With r2SCAN meta-GGA, we obtain for Mo$_3$Nb$_4$V$_2$ (10$\bar{1}$0) (P$\bar{3}$m1) (d$_{slab}$ = 7.8 Å) a mean density of states in a window of roughly ±0.2 eV centred on E$_F$ of 1.063 states/eV per atom.
With r2SCAN-L, we obtain for HfSSe$_3$Sn (P2/m) a calculated energy gap between occupied and unoccupied states of 0.000 eV.
With r2SCAN meta-GGA, we obtain for Au$_3$Pd$_2$Sn$_2$ (100) (C2/m) (d$_{slab}$ = 13.8 Å) a ⟨d$_{NN}$⟩ of 2.721 Å, a geometric slab thickness excluding atomic radii of 12.46 Å and a shortest interatomic contact of 2.649 Å.
With DFT (PBEsol), we obtain for aluminium (0001) (R$\bar{3}$m) (d$_{slab}$ = 14.0 Å) a WF of 4.08 eV. When Al (Fm-3m) is measured, the work function is 4.17 eV (measured in UHV).
Calculations on the (001) surface of Al2V2O7 (C2/c) (9.7 Å film) with MGGAC yield an E$_{vac}$ − E$_{CBM}$ of 5.24 eV.
With HSE06 hybrid DFT, we obtain for CdHg6SeTe6 (Imm2) a formation energy of -0.34 eV/atom.
With HSE06 hybrid DFT, we obtain for diindium tritelluride (0001) (R$\bar{3}$c) (d$_{slab}$ = 6.7 Å) a calculated bandgap energy of 0.81 eV. When bulk In2Te3 (sphalerite, high-temperature, F-43m) is measured, the band gap is 1.0 eV (298 K, approximate).
Calculations on a two-dimensional (2D) nanosheet of ISbZn (Cmcm) (thickness 1 layer) with rVV10 yield an ionization potential (IP) of 4.99 eV.
Calculations on In-site Pb in CrInPt$_6$ (P4/mmm) (substituted fraction x = 1/4) with MACE-MPA-0 (machine-learned potential) yield a substitutional energy of 1.33 eV.
Calculations on OPb$_2$Ti$_6$ (P$\bar{3}$m1) with MACE-MPA-0 (machine-learned potential) yield a formation energy of -0.70 eV/atom.
With DFT-LDA, we obtain for CsFI$_2$ (P4/mmm) a m$_e$* of 0.27 m_e.
Calculations on AsBa$_2$MgSb (Cmc2$_1$) with r2SCAN meta-GGA yield a formation energy of -1.20 eV/atom.
Calculations on the (100) facet of Pb3SSeTe (C2/m) (13.0 Å thick) with HISS yield a calculated minimum direct band gap of 1.349 eV.
Calculations on GeHf$_2$Mn$_3$ (10$\bar{1}$0) (P6$_3$/mmc) (d$_{slab}$ = 8.5 Å) with r2SCAN meta-GGA (remark: doubtful) yield a WF of 4.18 eV.
Calculations on Zn-site Sn in AlY$_2$Zn (Amm2) (substituted fraction x = 1/6) with optPBE-vdW yield a mean density of states in a window of roughly ±0.4 eV centred on E$_F$ of 1.008 states/eV per atom.
Calculations on Hf2CoAu (P21/m) with HISS yield a calculated bandgap energy of 0.00 eV.